[RPBE//rev-vdW-DF2] an adlayer of CN on Ru/Si-terminated CsCl-type RuSi(110), 0.97 nm² cell (remark: not checked against measurements; the surface itself rearranges; lies above a mixture of thinner and denser layers in rev-vdW-DF2): average formation energy per adsorbate at a coverage of 7.2 nm⁻², relative to gas-phase CH4, NH3 and H2 = 3.41 eV, average formation energy per adsorbate at a coverage of 9.3 nm⁻², relative to gas-phase CH4, NH3 and H2 = 3.63 eV, average formation energy per adsorbate at a coverage of 10.3 nm⁻², relative to gas-phase CH4, NH3 and H2 = 3.76 eV
[r2SCAN+rVV10//rev-vdW-DF2] adlayer of atomic Si on Ni-terminated δ-Ni2Si(100) (axes b < a < c), simulation cell of 1.05 nm² in the surface plane (remark: not checked against measurements): mean formation energy per adsorbate at 15.3 per nm², against SiH4(g) and H2(g) = -0.48 eV
[r2SCAN+rVV10//rev-vdW-DF2] molybdenum (111) surface with adsorbed HCOO, simulation cell of 1.2 nm² in the surface plane (remark: lies above a mixture of thinner and denser layers in rev-vdW-DF2): average formation energy per adsorbate at a coverage of 10.0 nm⁻², relative to gas-phase H2O, CH4 and H2 = 0.79 eV
[rev-vdW-DF2] tungsten (110) surface with adsorbed CHC, simulation cell of 1.14 nm² in the surface plane: mean formation energy per adsorbate at 6.1 per nm², against CH4(g) and H2(g) = 1.03 eV, mean formation energy per adsorbate at 7.0 per nm², against CH4(g) and H2(g) = 1.12 eV
[RPBE//rev-vdW-DF2] O adlayer on the mixed Al/Co-terminated CoAl(110) surface, simulation cell of 0.91 nm² in the surface plane (remark: not checked against measurements): average formation energy per adsorbed species at 1.1 per square nanometre, relative to O2 in the gas phase = -2.67 eV, average formation energy per adsorbed species at 4.4 per square nanometre, relative to O2 in the gas phase = -2.88 eV, average formation energy per adsorbed species at 6.6 per square nanometre, relative to O2 in the gas phase = -2.88 eV, average formation energy per adsorbed species at 8.8 per square nanometre, relative to O2 in the gas phase = -2.89 eV
[rev-vdW-DF2] an adlayer of atomic N on Al-terminated NiAl(100), 1.0 nm² cell (remark: not checked against measurements; the surface itself rearranges): average formation energy per adsorbed species at 12.1 per square nanometre, relative to N2 in the gas phase = -1.51 eV, average formation energy per adsorbed species at 13.1 per square nanometre, relative to N2 in the gas phase = -1.36 eV
[r2SCAN+rVV10//rev-vdW-DF2] F adlayer on the mixed Al/Rh-terminated RhAl(110) surface, simulation cell of 1.01 nm² in the surface plane (remark: not checked against measurements; the surface itself rearranges; at best metastable in rev-vdW-DF2; may be far too high, as forms that rebuild the surface were set aside): average formation energy per adsorbed species at 13.8 per square nanometre, relative to F2 in the gas phase = -3.73 eV, average formation energy per adsorbed species at 15.8 per square nanometre, relative to F2 in the gas phase = -3.65 eV
[RPBE//rev-vdW-DF2] an adlayer of OH on Si-terminated NbSi2(10-12), 1.53 nm² cell (remark: not checked against measurements; the surface itself rearranges; at best metastable in rev-vdW-DF2; lies above a mixture of thinner and denser layers in rev-vdW-DF2; may be far too high, as forms that rebuild the surface were set aside): mean formation energy per adsorbate at 15.6 per nm², against H2O(g) and H2(g) = -0.45 eV
[r2SCAN+rVV10//rev-vdW-DF2] NH2 overlayer on HfN(100) with both Hf and N exposed, simulation cell of 1.03 nm² in the surface plane (remark: not checked against measurements; the surface itself rearranges; the program warned about an electronic state): mean formation energy per adsorbate at 12.7 per nm², against NH3(g) and H2(g) = -1.12 eV, mean formation energy per adsorbate at 13.6 per nm², against NH3(g) and H2(g) = -0.93 eV, mean formation energy per adsorbate at 14.6 per nm², against NH3(g) and H2(g) = -0.73 eV
[RPBE//rev-vdW-DF2] adlayer of CoCp on Si-terminated CoSi2(111), simulation cell of 1.49 nm² in the surface plane (remark: not checked against measurements): mean formation energy per adsorbate at 0.7 per nm², against Co(s), CH4(g) and H2(g) = 5.30 eV, mean formation energy per adsorbate at 1.3 per nm², against Co(s), CH4(g) and H2(g) = 5.40 eV, mean formation energy per adsorbate at 2.0 per nm², against Co(s), CH4(g) and H2(g) = 5.51 eV, mean formation energy per adsorbate at 2.7 per nm², against Co(s), CH4(g) and H2(g) = 5.66 eV, mean formation energy per adsorbate at 3.4 per nm², against Co(s), CH4(g) and H2(g) = 6.37 eV, mean formation energy per adsorbate at 4.0 per nm², against Co(s), CH4(g) and H2(g) = 6.81 eV
[optB88-vdW//rev-vdW-DF2] an adlayer of CHC on Ru(10-15), 1.35 nm² cell (remark: the surface itself rearranges): mean formation energy per adsorbate at 11.1 per nm², against CH4(g) and H2(g) = 2.57 eV
[optB88-vdW//rev-vdW-DF2] an adlayer of TaCp on Al-terminated Al3Ta(110), 1.86 nm² cell (remark: not checked against measurements; the program warned about an electronic state): mean formation energy per adsorbate at 3.8 per nm², against Ta(s), CH4(g) and H2(g) = 4.88 eV
[r2SCAN+rVV10//rev-vdW-DF2] layer of adsorbed SiH3 on Si-terminated ZrSi2(021) (lattice parameters c < a < b), simulation cell of 0.92 nm² in the surface plane (remark: not checked against measurements): mean formation energy per adsorbate at 7.6 per nm², against SiH4(g) and H2(g) = -0.51 eV
[RPBE//rev-vdW-DF2] CH3C overlayer on the Si-terminated (011) face of IrSi (b < a < c axis setting), simulation cell of 1.57 nm² in the surface plane (remark: not checked against measurements; the surface itself rearranges): mean formation energy per adsorbate at 3.8 per nm², against CH4(g) and H2(g) = 2.86 eV, mean formation energy per adsorbate at 5.1 per nm², against CH4(g) and H2(g) = 2.84 eV, mean formation energy per adsorbate at 6.4 per nm², against CH4(g) and H2(g) = 2.87 eV, mean formation energy per adsorbate at 7.6 per nm², against CH4(g) and H2(g) = 3.14 eV, mean formation energy per adsorbate at 8.9 per nm², against CH4(g) and H2(g) = 3.36 eV, mean formation energy per adsorbate at 9.5 per nm², against CH4(g) and H2(g) = 3.54 eV
[optB88-vdW//rev-vdW-DF2] H adlayer on the mixed Ni/Si-terminated NiSi(111) surface, simulation cell of 1.16 nm² in the surface plane (remark: not checked against measurements; the surface itself rearranges): average formation energy per adsorbed species at 10.4 per square nanometre, relative to H2 in the gas phase = -0.21 eV, average formation energy per adsorbed species at 23.3 per square nanometre, relative to H2 in the gas phase = 0.09 eV
[rev-vdW-DF2] an adlayer of SiCl on Si-terminated NiSi2(111), 1.15 nm² cell (remark: not checked against measurements; lies above a mixture of thinner and denser layers in rev-vdW-DF2): average formation energy per adsorbate at a coverage of 1.7 nm⁻², relative to gas-phase SiH4, HCl and H2 = -1.16 eV, average formation energy per adsorbate at a coverage of 6.1 nm⁻², relative to gas-phase SiH4, HCl and H2 = -1.15 eV, average formation energy per adsorbate at a coverage of 9.5 nm⁻², relative to gas-phase SiH4, HCl and H2 = -0.94 eV
[r2SCAN+rVV10//rev-vdW-DF2] overlayer of CH3CH(CH2)CH3 on Al-terminated RuAl(100), simulation cell of 1.07 nm² in the surface plane (remark: not checked against measurements; a forced packing, past saturation): mean formation energy per adsorbate at 6.5 per nm², against CH4(g) and H2(g) = 3.33 eV, mean formation energy per adsorbate at 8.4 per nm², against CH4(g) and H2(g) = 5.33 eV
[optB88-vdW//rev-vdW-DF2] θ-CuAl2(001) slab with Al termination and a CH3O adsorbate layer, simulation cell of 1.46 nm² in the surface plane (remark: not checked against measurements): average formation energy per adsorbate at a coverage of 0.7 nm⁻², relative to gas-phase CH4, H2O and H2 = -0.58 eV, average formation energy per adsorbate at a coverage of 2.7 nm⁻², relative to gas-phase CH4, H2O and H2 = -0.49 eV
[optB88-vdW//rev-vdW-DF2] overlayer of NH on Si-terminated C49-TiSi2(021) (a < c < b setting), simulation cell of 1.36 nm² in the surface plane (remark: not checked against measurements; the surface itself rearranges): mean formation energy per adsorbate at 14.7 per nm², against NH3(g) and H2(g) = -0.60 eV, mean formation energy per adsorbate at 15.5 per nm², against NH3(g) and H2(g) = -0.56 eV
[RPBE//rev-vdW-DF2] atomic Cl adlayer on Si-terminated hexagonal MoSi2(10-11), simulation cell of 1.07 nm² in the surface plane (remark: not checked against measurements): average formation energy per adsorbed species at 0.9 per square nanometre, relative to Cl2 in the gas phase = -1.73 eV, average formation energy per adsorbed species at 3.7 per square nanometre, relative to Cl2 in the gas phase = -1.62 eV
[r2SCAN+rVV10//rev-vdW-DF2] overlayer of CH on Si-terminated Mo5Si3(110), simulation cell of 1.01 nm² in the surface plane (remark: not checked against measurements; at best metastable in rev-vdW-DF2): mean formation energy per adsorbate at 9.9 per nm², against CH4(g) and H2(g) = 1.45 eV, mean formation energy per adsorbate at 11.9 per nm², against CH4(g) and H2(g) = 1.68 eV
[RPBE//rev-vdW-DF2] C2H5 on γ-phase TiAl(110) with Al termination, simulation cell of 1.37 nm² in the surface plane (remark: not checked against measurements; the surface itself rearranges; at best metastable in rev-vdW-DF2; may be far too high, as forms that rebuild the surface were set aside): mean formation energy per adsorbate at 9.5 per nm², against CH4(g) and H2(g) = 2.80 eV
[r2SCAN+rVV10//rev-vdW-DF2] adsorbed layer of O atoms on Ir(211), simulation cell of 1.09 nm² in the surface plane: average formation energy per adsorbed species at 0.9 per square nanometre, relative to O2 in the gas phase = -2.71 eV, average formation energy per adsorbed species at 3.7 per square nanometre, relative to O2 in the gas phase = -2.42 eV, average formation energy per adsorbed species at 5.5 per square nanometre, relative to O2 in the gas phase = -2.12 eV, average formation energy per adsorbed species at 7.3 per square nanometre, relative to O2 in the gas phase = -1.95 eV, average formation energy per adsorbed species at 9.1 per square nanometre, relative to O2 in the gas phase = -1.80 eV, average formation energy per adsorbed species at 11.0 per square nanometre, relative to O2 in the gas phase = -1.75 eV
[optB88-vdW//rev-vdW-DF2] an adlayer of SiH on Si-terminated TaSi2(10-12), 1.53 nm² cell (remark: not checked against measurements): mean formation energy per adsorbate at 0.7 per nm², against SiH4(g) and H2(g) = -0.55 eV, mean formation energy per adsorbate at 2.0 per nm², against SiH4(g) and H2(g) = -0.62 eV, mean formation energy per adsorbate at 3.9 per nm², against SiH4(g) and H2(g) = -0.60 eV, mean formation energy per adsorbate at 5.9 per nm², against SiH4(g) and H2(g) = -0.49 eV, mean formation energy per adsorbate at 9.8 per nm², against SiH4(g) and H2(g) = -0.29 eV